When CaRhPtGa2 in I-4m2 is calculated with r2SCAN, the average Bader volume of Ca is 13.7 Å3, the average Bader volume of Rh is 20.6 Å3, the average Bader volume of Pt is 23.8 Å3 and the average Bader volume of Ga is 16.6 Å3.
We ran r²SCAN+rVV10 on monoclinic SrLaAuSe3 in P21/m, no. 11 and found that its average Bader volume of Sr is 19.6 Å3, its average Bader volume of La is 21.3 Å3, its average Bader volume of Au is 23.1 Å3 and its average Bader volume of Se is 33.9 Å3.
We ran r2SCAN on Zr5Pd in P4/mmm and found that its average Bader volume of Zr is 21.2 Å3 and its average Bader volume of Pd is 23.1 Å3.
When orthorhombic SrPdGa2Ge in Cmcm, no. 63 is calculated with r2SCAN, the average Bader volume of Sr is 18.5 Å3, the average Bader volume of Pd is 23.0 Å3, the average Bader volume of Ga is 17.8 Å3 and the average Bader volume of Ge is 23.8 Å3.
We ran r²SCAN+rVV10 on monoclinic C12H12CuN4O4 in C2/c, no. 15 and found that its average Bader volume of Cu is 9.6 Å3, its average Bader volume of C is 9.4 Å3, its average Bader volume of O is 14.9 Å3, its average Bader volume of N is 14.6 Å3 and its average Bader volume of H is 5.2 Å3.
We ran r2SCAN on orthorhombic LaIn in Pmma, no. 51 and found that its average Bader volume of La is 26.0 Å3 and its average Bader volume of In is 34.2 Å3.
When monoclinic Na2VO(P2O7) in P21/c, no. 14 is calculated with r²SCAN+U, the average Bader volume of Na is 8.9 Å3, the average Bader volume of V is 7.3 Å3, the average Bader volume of P is 2.8 Å3 and the average Bader volume of O is 15.8 Å3.
We ran r2SCAN on Ag2Zn in I4/mmm and found that its average Bader volume of Ag is 17.5 Å3 and its average Bader volume of Zn is 13.3 Å3.
When SrPd3 in R-3m is calculated with r2SCAN, the average Bader volume of Sr is 17.7 Å3 and the average Bader volume of Pd is 19.9 Å3.
We ran r2SCAN on Sc4NbCo5 in P4/mmm and found that its average Bader volume of Sc is 10.8 Å3, its average Bader volume of Nb is 14.6 Å3 and its average Bader volume of Co is 19.3 Å3.
When tetragonal TiFeGa2 in P4/mmm, no. 123 is calculated with r2SCAN, the average Bader volume of Ti is 10.5 Å3, the average Bader volume of Fe is 14.0 Å3 and the average Bader volume of Ga is 16.4 Å3.
When hexagonal YGa3 in P63/mmc, no. 194 is calculated with r2SCAN, the average Bader volume of Y is 16.2 Å3 and the average Bader volume of Ga is 20.2 Å3.
We ran r2SCAN on orthorhombic Sc2TaRu3 in Cmmm, no. 65 and found that its average Bader volume of Sc is 9.8 Å3, its average Bader volume of Ta is 13.7 Å3 and its average Bader volume of Ru is 21.0 Å3.
We ran r2SCAN on NaSrLaH6 in P3 and found that its average Bader volume of Na is 10.2 Å3, its average Bader volume of Sr is 18.7 Å3, its average Bader volume of La is 21.3 Å3 and its average Bader volume of H is 12.5 Å3.
We ran r2SCAN on W2Co3Si Laves phase and found that its average Bader volume of W is 14.2 Å3, its average Bader volume of Co is 10.6 Å3 and its average Bader volume of Si is 10.7 Å3.
We ran r²SCAN+rVV10 on tetragonal PaOTe in P4/nmm, no. 129 and found that its average Bader volume of Pa is 18.9 Å3, its average Bader volume of O is 11.2 Å3 and its average Bader volume of Te is 35.2 Å3.
We ran r²SCAN+rVV10 on monoclinic RbMgInAs2 in C2/m, no. 12 and found that its average Bader volume of Rb is 31.2 Å3, its average Bader volume of Mg is 6.7 Å3, its average Bader volume of In is 24.8 Å3 and its average Bader volume of As is 43.0 Å3.
We ran r²SCAN+rVV10 on monoclinic SbNSe in P21/c, no. 14 and found that its average Bader volume of Sb is 31.6 Å3, its average Bader volume of N is 18.5 Å3 and its average Bader volume of Se is 36.7 Å3.
When tetragonal YCuS2 in P-421m, no. 113 is calculated with r2SCAN, the average Bader volume of Y is 14.1 Å3, the average Bader volume of Cu is 15.0 Å3 and the average Bader volume of S is 26.5 Å3.
We ran r²SCAN+rVV10 on hexagonal FrNbTe3 in P63mc, no. 186 and found that its average Bader volume of Fr is 41.1 Å3, its average Bader volume of Nb is 15.2 Å3 and its average Bader volume of Te is 42.2 Å3.
When Cu6Zn5In in Cmmm is calculated with r2SCAN, the average Bader volume of Cu is 13.0 Å3, the average Bader volume of Zn is 12.5 Å3 and the average Bader volume of In is 16.7 Å3.
We ran r²SCAN+U on monoclinic Ag2Mn2Fe(PO4)3 in C2, no. 5 and found that its average Bader volume of Ag is 18.1 Å3, its average Bader volume of Mn is 10.0 Å3, its average Bader volume of Fe is 7.9 Å3, its average Bader volume of P is 2.8 Å3 and its average Bader volume of O is 13.1 Å3.
We ran r²SCAN+rVV10 on monoclinic K2PbPuS4 in P2/m, no. 10 and found that its average Bader volume of K is 21.3 Å3, its average Bader volume of Pb is 24.6 Å3, its average Bader volume of Pu is 19.4 Å3 and its average Bader volume of S is 32.6 Å3.
We ran r2SCAN on monoclinic Na2PbUS4 in P2/m, no. 10 and found that its average Bader volume of Na is 9.8 Å3, its average Bader volume of Pb is 24.2 Å3, its average Bader volume of U is 20.0 Å3 and its average Bader volume of S is 32.8 Å3.
We ran r2SCAN on tetragonal Cs2PbZnO4 in I-4, no. 82 and found that its average Bader volume of Cs is 32.1 Å3, its average Bader volume of Pb is 18.6 Å3, its average Bader volume of Zn is 11.4 Å3 and its average Bader volume of O is 16.9 Å3.
We ran r2SCAN on Li2PtP2 in P4/mbm and found that its average Bader volume of Li is 3.6 Å3, its average Bader volume of Pt is 24.5 Å3 and its average Bader volume of P is 21.5 Å3.
We ran r²SCAN+rVV10 on monoclinic RbAgPuSeS2 in P21/m, no. 11 and found that its average Bader volume of Rb is 27.9 Å3, its average Bader volume of Ag is 19.5 Å3, its average Bader volume of Pu is 19.1 Å3, its average Bader volume of Se is 35.4 Å3 and its average Bader volume of S is 30.8 Å3.
We ran r2SCAN on tetragonal LaCu2GaGe in P4/nmm, no. 129 and found that its average Bader volume of La is 21.5 Å3, its average Bader volume of Cu is 15.6 Å3, its average Bader volume of Ga is 17.8 Å3 and its average Bader volume of Ge is 20.1 Å3.
When orthorhombic CaPd2Al10 in Cmcm, no. 63 is calculated with r2SCAN, the average Bader volume of Ca is 13.6 Å3, the average Bader volume of Pd is 29.2 Å3 and the average Bader volume of Al is 14.5 Å3.
When orthorhombic C4H8N2O2 in Pbca, no. 61 is calculated with r²SCAN+rVV10, the average Bader volume of C is 6.9 Å3, the average Bader volume of H is 5.1 Å3, the average Bader volume of O is 17.4 Å3 and the average Bader volume of N is 13.2 Å3.
When orthorhombic TaMoPt6 in Pmm2, no. 25 is calculated with r2SCAN, the average Bader volume of Ta is 11.7 Å3, the average Bader volume of Mo is 12.2 Å3 and the average Bader volume of Pt is 16.5 Å3.
When Tl6SCl4 in P4/mnc is calculated with r²SCAN+rVV10, the average Bader volume of Tl is 29.2 Å3, the average Bader volume of S is 25.0 Å3 and the average Bader volume of Cl is 29.1 Å3.